Calculated properties

Formula & Case & Theory & Remark & Result \\
\hline
bare amorphous HfO$_2$ surface & reaction Hf(NMe2)4 → Hf(NMe2)3* + NMe2* (Hf(NMe2)4 = tetrakis(dimethylamido)hafnium) at a full inhibitor layer of aniline (bound by aniline → C6H6N* + H*; 1.7 per nm²), less one molecule per cell,, 1.19 nm² cell, gas at 10 Pa & transition-state theory on HSE06-D3(BJ)//r2SCAN+rVV10 & not checked against measurements; from a constrained structure, not a true saddle; one patch of a glass that a learned potential made; other bonds change too; the constraint may raise the top; the reference layer relaxed to a lower form; with estimated vibrations & log10 of the reverse rate constant in s⁻¹ at 250 °C -6.4 \\
Ru(0001)-(2×2)-O (0.25 ML, hcp sites) & bis(ethylcyclopentadienyl)ruthenium adsorbed on a full inhibitor layer of (dimethylamino)trimethylsilane (bound by SiMe3(NMe2) → SiC3H9* + C2H6N*; 1.1 per nm²), less one molecule per cell,, 1.76 nm² cell & transition-state theory on optB88-vdW//r2SCAN+rVV10 & not checked against measurements; with estimated vibrations & Arrhenius activation energy of molecular desorption at 250 °C 1.53 eV; log10(k$_{des}$/s⁻¹) for molecular desorption at 150 °C -1.0; log10(k$_{des}$/s⁻¹) for molecular desorption at 250 °C 2.5; log10(k$_{des}$/s⁻¹) for molecular desorption at 350 °C 4.9 \\
clean copper (111) surface & reaction RuO4 → RuO3* + O* at a full inhibitor layer of butyltrihydroxysilane (bound by Si(nBu)(OH)3 → SiC4H11O3* + ½ H2; 5.4 per nm²), 1.48 nm² cell & optB88-vdW//r2SCAN+rVV10 & not checked against measurements; a higher saddle may lie on the way; from a constrained structure, not a true saddle; the inhibitors move aside, over an unknown barrier; the reference layer relaxed to a lower form & energy of the transition state with respect to the separated reactants 2.58 eV; surface reaction barrier starting from the adsorbed state 3.08 eV; change in transition-state energy on inhibition, inhibited minus uninhibited, most favourable site on each surface 4.48 eV \\
TiN(100) (clean surface) & Mo(CO)6 adsorbed on a full inhibitor layer of 2,2,6,6-tetramethyl-3,5-heptanedione (enol) (bound by Hthd → C11H19O2* + ½ H2; 1.7 per nm²), less one molecule per cell,, 1.78 nm² cell, gas at 10 Pa & transition-state theory on rev-vdW-DF2//r2SCAN+rVV10 & not checked against measurements; its electronic state is in doubt; with estimated vibrations & log10 of the equilibrium fractional coverage by the intact molecule at 250 °C, ignoring reactions -4.4 \\
amorphous MoO3 with 4.1 OH per nm² (a model of molybdenum's native oxide), carrying the product of Mo(MeCp)(CO)2(NO) → Mo(MeCp)(CO)(NO)* + CO & reaction Mo(MeCp)(CO)(NO)* + H2 → MoH(CO)(NO)* + MeCpH, 1.46 nm² cell & r2SCAN+rVV10 & not checked against measurements; one patch of a glass that a learned potential made; the precursor's own reaction is doubtful & reaction energy with the products still adsorbed, referenced to the separated reactants 0.48 eV \\
a-SiO$_2$ (4.1 OH/nm²) & reaction O-[C3H9Si]* + Ru(EtCp)(NC4H4) → O-Ru(NC4H4)* + [C3H9Si]EtCp (Ru(EtCp)(NC4H4) = (ethylcyclopentadienyl)(pyrrolyl)ruthenium) at a full inhibitor layer of (dimethylamino)trimethylsilane (bound by SiMe3(NMe2) + H* → SiC3H9* + C2H7N; 2.8 per nm²), 1.45 nm² cell, gas at 10 Pa & transition-state theory on ωB97M-V//r2SCAN+rVV10 & not checked against measurements; from a constrained structure, not a true saddle; one patch of a glass that a learned potential made; the slab has a lower form; with estimated vibrations & log10[k(250 °C)/s⁻¹] for the adsorbed precursor state reacting -33.1 \\
clean tungsten (110) surface & reaction [C4H9S]* + Ru(EtCp)2 → EtCp* + [C4H9S]Ru(EtCp) (Ru(EtCp)2 = bis(ethylcyclopentadienyl)ruthenium) at a full inhibitor layer of butanethiol (bound by BuSH → C4H9S* + ½ H2; 6.1 per nm²), 1.48 nm² cell, gas at 10 Pa & transition-state theory on optB88-vdW//r2SCAN+rVV10 & not checked against measurements; an inhibitor lifts off the surface, over an unknown barrier; from a constrained structure, not a true saddle; its electronic state is in doubt; the final products' energy is unknown; with estimated vibrations & common logarithm of the net per-site reaction rate in s⁻¹ at 150 °C, competition from other reactions ignored -89.3; common logarithm of the net per-site reaction rate in s⁻¹ at 250 °C, competition from other reactions ignored -72.6; common logarithm of the net per-site reaction rate in s⁻¹ at 350 °C, competition from other reactions ignored -61.2 \\